DFT results

| formula | case | method | remark | adsorption energy ΔE_ads (exothermic negative) [eV] |
|---|---|---|---|---|
| Si2H6 adsorbed on Co/Si-terminated CoSi(100) precovered with 3.2 Me-amd per nm² | 1.56 nm² cell, Me-amd: N,N'-dimethylacetamidinate | r²SCAN+rVV10//rev-vdW-DF2 | the same calculation in rev-vdW-DF2 missed its lab check on clean surfaces; it may split as it lands; the layer has a lower arrangement that the search missed; the slab's lower magnetic state isn't used | -1.37 |